O_i point defect near the interface of a-HfO2 on a-SiO2, z = 3.4 Å into a-HfO2 (z = 0 at interface 2), nearest bonded atoms 2 O at q = +2 and 4 Hf at q = -2 / HSE06 (remark: one site in one model; its depth differs with its charge) / net spin moment (charge state +2) 0.00 μB / length of the O atom's shortest bond, to O (charge state +2) 1.434 Å / intrinsic atomic orbital (IAO) charge of the O atom (charge state +2) -0.01 e
As vacancy–O complex in the interface region of Al2O3 on the As-terminated (001) surface of GaAs, top interface Al2O3/GaAs(001) with As termination, no. 1, 0.7 Å on the GaAs side / HSE06 (remark: one site in one model) / net spin moment (charge state +1) 0.00 μB / length of the O atom's shortest bond, to Al (charge state +1) 1.703 Å / intrinsic atomic orbital (IAO) charge of the O atom (charge state +1) -0.95 e
silicon vacancy near the interface of HfO2/SiO2 on the (110) surface of Si, 6.5 Å into the Si from interface 4, the lower (110) face of Si against SiO2, at a site bonded to 4 Si / HSE06 (remark: one site in one model) / net spin moment (charge state +1) 1 μB / shortest distance across the vacancy, Si-Si (charge state +1) 2.89 Å / largest Hirshfeld spin of one atom, on Si (charge state +1) 0.47 μB
H interstitial near the a-SiO2/β-Ga2O3(-201) interface, z = 1.5 Å into a-SiO2 (z = 0 at interface 2), nearest bonded atoms 1 O at q = +1 and 1 Ga at q = -1 / HSE06 (remark: one site in one model; the H stays a proton, with its electrons on the stack's own atoms) / net spin moment (charge state 0) 1 μB / length of the H atom's shortest bond, to O (charge state 0) 0.965 Å / intrinsic atomic orbital (IAO) charge of the H atom (charge state 0) 0.43 e / largest Hirshfeld spin of one atom, on Ga (charge state 0) 0.53 μB
oxygen vacancy near the interface of (1-100)-oriented GaN with SiO2, 4.5 Å from interface 1 in a-SiO2, coordinated by 2 Si / HSE06 (remark: one site in one model) / net spin moment (charge state +2) 0.00 μB / shortest distance across the vacancy, Si-Si (charge state +2) 4.29 Å
a regular As-As bond with added O near the interface of Al2O3 on As-terminated In0.5Ga0.5As(001), 1.2 Å into the In0.5Ga0.5As from interface 1, the upper As-terminated (001) face of In0.5Ga0.5As against Al2O3 / HSE06 (remark: one site in one model) / net spin moment (charge state +1) 1 μB / length of the O atom's shortest bond, to Al (charge state +1) 1.740 Å / intrinsic atomic orbital (IAO) charge of the O atom (charge state +1) -0.85 e / largest Hirshfeld spin of one atom, on As (charge state +1) 0.57 μB
an O vacancy with added S near the interface of amorphous Al2O3 on amorphous InGaZnO4, 0.7 Å into the amorphous InGaZnO4 from interface 2 / HSE06 (remark: one site in one model; the passivant doesn't stay bonded at the defect; its depth differs with its charge) / net spin moment (charge state +6) 0.00 μB / length of the S atom's shortest bond, to O (charge state +6) 1.509 Å / intrinsic atomic orbital (IAO) charge of the S atom (charge state +6) 1.71 e
single F atom on free-standing single-layer 1H-WSe2 with a monovacancy in the upper Se plane, at the top of the permeation barrier / r²SCAN+rVV10 (remark: bonds of the sheet break open) / net spin moment 1 μB
H-containing Si vacancy near the interface of Si4O5N2 on (001) Si, z = 1.0 Å into Si, with z = 0 at interface 1 / HSE06 (remark: one site in one model; the passivant doesn't stay bonded at the defect) / net spin moment (charge state +2) 1 μB / length of the H atom's shortest bond, to N (charge state +2) 1.029 Å / intrinsic atomic orbital (IAO) charge of the H atom (charge state +2) 0.31 e / largest Hirshfeld spin of one atom, on Si (charge state +2) 0.50 μB
Ga_Hf defect near the interface between amorphous HfO2 and the amorphous In3GaZn2O8 beneath it, 5.8 Å from interface 2 in a-HfO2, coordinated by 6 O / HSE06 (remark: one site in one model) / net spin moment (charge state -1) 0.00 μB / length of the Ga atom's shortest bond, to O (charge state -1) 1.862 Å / intrinsic atomic orbital (IAO) charge of the Ga atom (charge state -1) 1.05 e
H interstitial near the Ge(111) interface with GeO2, distance to interface 1 = 1.5 Å, in a-GeO2, CN(O) = 1 at q = +1, CN(O) = 1 at q = -1 / HSE06 (remark: one site in one model; the H stays a proton, with its electrons on the stack's own atoms) / net spin moment (charge state 0) 1 μB / length of the H atom's shortest bond, to O (charge state 0) 0.979 Å / intrinsic atomic orbital (IAO) charge of the H atom (charge state 0) 0.38 e / largest Hirshfeld spin of one atom, on Ge (charge state 0) 0.45 μB
Si_Al defect near the interface between amorphous Al2O3 and the amorphous SiO2 beneath it, 1.7 Å from interface 2 in a-Al2O3, coordinated by 4 O / HSE06 (remark: one site in one model) / net spin moment (charge state +1) 0.00 μB / length of the Si atom's shortest bond, to O (charge state +1) 1.598 Å / intrinsic atomic orbital (IAO) charge of the Si atom (charge state +1) 1.78 e
interstitial O near the interface of amorphous Al2O3 on amorphous InGaZn4O7, 4.3 Å into the amorphous InGaZn4O7 from interface 1, bonded to 1 Ga + 1 In + 2 Zn at charge 0, bonded to 2 Al + 1 In + 1 Zn at charge -2 / HSE06 (remark: one site in one model; its depth differs with its charge) / net spin moment (charge state -1) 1 μB / length of the O atom's shortest bond, to Zn (charge state -1) 1.988 Å / intrinsic atomic orbital (IAO) charge of the O atom (charge state -1) -0.69 e / largest Hirshfeld spin of one atom, on O (charge state -1) 0.59 μB
interstitial H near the HfO2/GaAs(001) interface, the GaAs being Ga-terminated, 0.1 Å into the GaAs from interface 2, the lower cation-terminated (001) face of GaAs against HfO2, bonded to 1 O at charge +1, bonded to 1 Ga + 1 Hf at charge -1 / HSE06 (remark: one site in one model; the H stays a proton, with its electrons on the stack's own atoms) / net spin moment (charge state 0) 1 μB / length of the H atom's shortest bond, to O (charge state 0) 0.969 Å / intrinsic atomic orbital (IAO) charge of the H atom (charge state 0) 0.37 e / largest Hirshfeld spin of one atom, on Ga (charge state 0) 0.37 μB
near-interfacial N-vacancy defect in a stack of hexagonal BN on single-layer WSe2, 5.1 Å into the h-BN from interface 1, at a site bonded to 3 B / HSE06+D3(BJ) (remark: one site in one model) / net spin moment (charge state +1) 0.00 μB / shortest distance across the vacancy, B-B (charge state +1) 2.47 Å
interstitial H near the interface of amorphous HfO2 on amorphous In2O3, 4.9 Å into the amorphous In2O3 from interface 1, bonded to 1 O at charge +1, bonded to 1 In at charge -1 / HSE06 (remark: one site in one model) / net spin moment (charge state -1) 0.00 μB / length of the H atom's shortest bond, to In (charge state -1) 1.850 Å / intrinsic atomic orbital (IAO) charge of the H atom (charge state -1) -0.19 e
N substituting for Si near the interface between SiO2 and Si(001), 1.4 Å into the Si from interface 2, Si coordination 4 / HSE06 (remark: one site in one model) / net spin moment (charge state -1) 0.00 μB / length of the N atom's shortest bond, to Si (charge state -1) 1.785 Å / intrinsic atomic orbital (IAO) charge of the N atom (charge state -1) -1.04 e
gallium vacancy in the vicinity of the interface between a pseudomorphic Al0.5Ga0.5N layer and GaN(0001), interface 1: Ga-polar GaN(0001) against Al0.5Ga0.5N, site 3.6 Å into GaN with 4 N neighbours / HSE06 (remark: one site in one model; the defect moves or rebonds away from this site) / net spin moment (charge state +3) 0.00 μB / shortest distance across the vacancy, N-N (charge state +3) 1.53 Å
near-interface Al_Si in SiO2/4H-SiC (polar faces), interface 2: SiO2 on C-face 4H-SiC(000-1), depth in SiC: 1.4 Å, nearest neighbors of site: 4 C / HSE06 (remark: one site in one model) / net spin moment (charge state -1) 0.00 μB / length of the Al atom's shortest bond, to C (charge state -1) 1.964 Å / intrinsic atomic orbital (IAO) charge of the Al atom (charge state -1) 0.80 e
interstitial O near the amorphous-SiO2-on-amorphous-InGaZnO4 interface (model 2), host a-InGaZnO4, depth from interface 2: 5.2 Å, bonded neighbors: 1 O at q = +2, 1 Si and 2 Zn at q = -2 / HSE06 (remark: one site in one model; its depth differs with its charge) / net spin moment (charge state -1) 1 μB / length of the O atom's shortest bond, to Si (charge state -1) 1.609 Å / intrinsic atomic orbital (IAO) charge of the O atom (charge state -1) -1.14 e / largest Hirshfeld spin of one atom, on O (charge state -1) 0.88 μB
V_GaH_2 complex near the Al2O3/GaN(0001) interface, interface 1 (Al2O3 on Ga-polar GaN(0001)), 0.8 Å into the GaN / HSE06 (remark: one site in one model; a broken-symmetry spin state) / net spin moment (charge state +1) 0.00 μB / largest Hirshfeld spin of one atom, on N (charge state +1) -0.77 μB
intralayer Re interstitial in free-standing monolayer 2H-WSe2 / HSE06 (remark: the same atoms are lower as another defect; such sites, shapes and spins missed their lab check) / net spin moment (charge 0) 1 μB / distance from the Re atom to its nearest neighbour, Se (charge 0) 2.46 Å / Bader charge of the Re atom (charge 0) 0.41 e / net spin moment (charge -1) 0.0 μB / distance from the Re atom to its nearest neighbour, W (charge -1) 2.22 Å / Bader charge of the Re atom (charge -1) 0.25 e
Si on Se's site in free-standing monolayer 1T-HfSe2 / HSE06 (remark: such sites, shapes and spins missed their lab check) / net spin moment (charge 0) 0.0 μB / distance from the Si atom to its nearest neighbour, Hf (charge 0) 2.57 Å / Bader charge of the Si atom (charge 0) -0.63 e / net spin moment (charge -1) 1 μB / distance from the Si atom to its nearest neighbour, Hf (charge -1) 2.59 Å / Bader charge of the Si atom (charge -1) -0.96 e
an N vacancy with added OH near the interface of Si3N4 on the polar faces of GaN, 1.4 Å into the GaN from interface 1, the Ga face, (0001), of GaN against Si3N4 / HSE06 (remark: one site in one model; the passivant doesn't stay bonded at the defect) / net spin moment (charge state 0) 0.00 μB
V_O–2H complex near the HfO2/Si(001) interface, located 6.5 Å into the amorphous HfO2 film from interface 1, the upper (001) silicon surface / HSE06 (remark: one site in one model) / net spin moment (charge state 0) 0.00 μB
F adatom on freestanding monolayer 2H-WS2 under 2% biaxial tensile strain / HSE06 (remark: such sites, shapes and spins missed their lab check) / net spin moment (charge +1) 0.0 μB / distance from the F atom to its nearest neighbour, S (charge +1) 1.58 Å / height of the F atom above the sheet's outer atomic plane (charge +1) 1.38 Å / Bader charge of the F atom (charge +1) -0.67 e / net spin moment (charge 0) 1 μB / distance from the F atom to its nearest neighbour, S (charge 0) 1.85 Å
lone O2 molecule on free-standing monolayer 1H-MoS2 with a hole of one ring made by removing three Mo and three S columns, chemisorbed in dissociated form / RPBE-D3(0) on r²SCAN+rVV10 geometries (remark: one such state, which may not be the lowest) / net spin moment 2 μB
N dangling bond (backed by three Si) with added F near the interface of Si3N4 on Si(111), a-Si3N4 side of interface 1, d = 5.1 Å / HSE06 (remark: one site in one model) / net spin moment (charge state 0) 0.00 μB / length of the F atom's shortest bond, to N (charge state 0) 1.402 Å / intrinsic atomic orbital (IAO) charge of the F atom (charge state 0) -0.21 e
V_Ga + H near the Al2SiO5/GaN(0001) interface, interface 1 (Al2SiO5 on Ga-polar GaN(0001)), 3.5 Å into the GaN / HSE06 (remark: one site in one model; the defect moves or rebonds away from this site) / net spin moment (charge state +3) 1 μB / length of the H atom's shortest bond, to N (charge state +3) 1.041 Å / intrinsic atomic orbital (IAO) charge of the H atom (charge state +3) 0.29 e / largest Hirshfeld spin of one atom, on N (charge state +3) 0.55 μB
a Ge vacancy near the interface of HfO2/SiO2 on Si0.75Ge0.25(001) strained to Si, 1.7 Å into the Si0.75Ge0.25 from interface 4, the lower (001) face of Si0.75Ge0.25 against SiO2, at a site bonded to 4 Si / HSE06 (remark: one site in one model; the defect moves or rebonds away from this site) / net spin moment (charge state -2) 0.00 μB / shortest distance across the vacancy, Si-Si (charge state -2) 2.42 Å
Ge dangling bond (backed by three Ge) with added OH near the HfO2/Ge(001) interface, 0.4 Å into the germanium from its upper (001) interface with HfO2 (interface 1) / HSE06 (remark: one site in one model; the passivant also bonds to other atoms) / net spin moment (charge state 0) 0.00 μB
an extra Zn atom in hydrogenated amorphous silicon, with 10% H, charge +2, mean over cells' lowest sites / r²SCAN (remark: a learned potential made the glass; charge or spin leaves the guest in some cells) / net spin moment 0.0 μB